When Zr4Zn2In5 (space group No. 10) is calculated with DFT (r2SCAN), the formation energy is -0.39 eV per atom.
When NiSi2(111) deposited on LaNbO4(110) is calculated with r²SCAN+rVV10 with HSE06 band edges (remark: this method failed a lab check: a barrier's change between two metals on one substrate), the electron barrier is 2.30 eV and the hole barrier is 2.96 eV.
When TiAlN2(110) [rock salt (100)] deposited on cubic CdS(110), coincidence cell 2 is calculated with r²SCAN+rVV10 with HSE06 band edges (remark: this method failed a lab check: a barrier's change between two metals on one substrate), the electron barrier is 0.0892 eV and the hole barrier is 2.02 eV.
When Rh(110) on an YMg(110) substrate is calculated with r²SCAN+rVV10, the work of separation is 4.43 J/m², the shortest distance across is 2.62 Å and the contact potential is 0.776 eV.